Calculated properties

Crystal; Space group; Theory; Result
LiP₇; No. 142; r²SCAN; "shear modulus 14.1 GPa; Young's modulus 34.8 GPa; Poisson ratio 0.24; density 2.17 g/cm³; hydrostatic bulk modulus 21.5 GPa; universal anisotropy index 0.96"
CHf₂Zn; No. 160; r²SCAN; "width of hyperbolic range 0.00 eV; mean interband ε2 from 800 to 2500 nm 32"
HgI₃LiSn; No. 11; r²SCAN+rVV10; calculated band gap 2.18 eV
La2ScRh4Ga3; P-4m2; r²SCAN; "field gradient Vzz (La) -3.00 ×10²¹ V/m²; field gradient's asymmetry (La) 0.41; quadrupole coupling size (La) 14.9 MHz; highest NQR line (La) 3.14 MHz; field gradient Vzz (Sc) 2.32 ×10²¹ V/m²; field gradient's asymmetry (Sc) 0.00"
InMgMnO₄; No. 91; r²SCAN+U; energy of formation -2.23 eV per atom
EuO₄Re; No. 63; r²SCAN; "field gradient Vzz (Re) 9.50 ×10²¹ V/m²; field gradient's asymmetry (Re) 0.06; quadrupole coupling size (Re) 446 MHz; highest NQR line (Re) 134 MHz"
MoO₇Y₃; No. 20; r²SCAN+U; mean electron mass 1.20 electron masses
Cs₃Np₂O₉Tl; No. 164; r²SCAN shifted to the HSE06 gap; "refractive index at long wavelengths 2.21; electronic permittivity 4.90; refractive index at 589 nm 2.35; birefringence at long wavelengths 0.006; birefringence at 589 nm 0.014; onset of direct absorption at 1 per μm 2.80 eV"
AgCoTi₂; No. 123; r²SCAN; "mean Bader basin volume (Ti) 11.2 Å³; mean Bader basin volume (Co) 17.2 Å³; mean Bader basin volume (Ag) 21.3 Å³"
BaGeK₂Se₄; No. 121; r²SCAN+rVV10; "electron density of states mass 0.51 m_e; effective density of conduction states at 300 K 9e+18 per cm³; distance to the next conduction band 1.55 eV; hole mass 1.2 m_e; hole density of states mass 1.3 m_e; effective density of valence states at 300 K 3.7e+19 per cm³"
La2Rh4Bi3Sb; P-4m2; r²SCAN; "states at the Fermi level per eV per atom of its element (La 5d) 0.66; states at the Fermi level per eV per atom of its element (La 4f) 0.11; states at the Fermi level per eV per atom of its element (Rh 4d) 0.58; states at the Fermi level per eV per atom of its element (Bi 6s) 0.039; states at the Fermi level per eV per atom of its element (Bi 6p) 0.34; states at the Fermi level per eV per atom of its element (Sb 5s) 0.053"
LaPd₄Si₄Sr; No. 123; r²SCAN; bulk modulus 114 GPa
LaGe3; R-3m; r²SCAN; resistivity times mean free path along worst axis 20.1 ×10⁻¹⁶ Ω m²
Fe7W(PO4)12; P1; r²SCAN+U; volume 12.8 Å³ per atom
AuLaO₂; No. 166; r²SCAN shifted to the HSE06 gap + SOC; "onset of direct absorption at 1 per μm 3.60 eV; calculated onset above band gap 0.15 eV; onset of direct absorption at 10 per μm 3.87 eV; direct absorption at 589 nm 0.00 per μm; efficiency of an ideal solar cell 0.5 μm thick by direct absorption 0.8 %"
As₄CoFe; No. 10; r²SCAN; "magnetisation 0.003 T; spin polarisation at Fermi level -17 %"
CaGa₂IrRh; No. 129; r²SCAN; "reflectance (450 nm) 58 %; reflectance (550 nm) 61 %; reflectance (633 nm) 62 %; reflectance (650 nm) 62 %"
ScRuGa; P-62m; r²SCAN; volume 16.4 Å³ per atom
CuLa₂Zn₅; No. 63; r²SCAN; energy of formation -0.31 eV per atom
Br₃LiNa₂; No. 12; r²SCAN+rVV10 shifted to the HSE06 gap; "onset of direct absorption at 1 per μm 5.68 eV; calculated onset above band gap 0.01 eV; onset of direct absorption at 10 per μm 6.38 eV; direct absorption at 589 nm 0.00 per μm; efficiency of an ideal solar cell 0.5 μm thick by direct absorption 0.0 %"
K3PuO4(OH)2·2H2O; P21/c; r²SCAN; "shear modulus 15.1 GPa; Young's modulus 39.5 GPa; Poisson ratio 0.31; density 3.79 g/cm³; hydrostatic bulk modulus 33.6 GPa; universal anisotropy index 1.0"
CsTiSnBr6; C2; HSE; "calculated least direct gap 2.51 eV; calculated band gap with spin-orbit coupling 2.50 eV"
K2PuO4(O2); C2/m; r²SCAN; "energy above hull 57 meV/atom; cohesive energy 4.32 eV/atom; density 4.14 g/cm³; formation energy with spin-orbit coupling -1.923 eV/atom"
HfIrTi₂; No. 71; r²SCAN; volume 17.1 Å³ per atom
FeRh₂Ta; No. 123; r²SCAN; "site moments (Ta) -0.29 μB; site moments (Fe) 2.87 μB; site moments (Rh) 0.20 μB"
Br₅FHfRb₂; No. 107; r²SCAN+rVV10; "field gradient Vzz (Rb) 1.42 ×10²¹ V/m²; field gradient's asymmetry (Rb) 0.25; quadrupole coupling size (Rb) 4.58 MHz; highest NQR line (Rb) 2.31 MHz; field gradient Vzz (Hf) -25.9 ×10²¹ V/m²; field gradient's asymmetry (Hf) 0.00"
Cs₂F₆GaK; No. 225; r²SCAN; "energy above hull 0.0 meV/atom; cohesive energy 4.12 eV/atom; density 4.49 g/cm³"
Al₃MgPd₁₂; No. 123; r²SCAN; "states at the Fermi level per eV per atom of its element (Pd 4d) 0.82; states at the Fermi level per eV per atom of its element (Al 3p) 0.13"
NiAm6Si2S14; P3; r²SCAN; calculated whole band gap of the insulating spin 2.64 eV
AlHfMo; No. 74; r²SCAN; "width of hyperbolic range 0.00 eV; mean interband ε2 from 800 to 2500 nm 42"
HfRhZnZr; No. 99; r²SCAN; "states at the Fermi level per eV per atom of its element (Hf 5d) 0.57; states at the Fermi level per eV per atom of its element (Zr 4d) 0.88; states at the Fermi level per eV per atom of its element (Rh 4d) 0.50; states at the Fermi level per eV per atom of its element (Zn 3d) 0.011"
K₂NiNp₃O₁₂; No. 2; r²SCAN+U; "nearest neighbours (Np–O) 1.85 Å; nearest neighbours (Ni–O) 2.00 Å; nearest neighbours (K–O) 2.77 Å"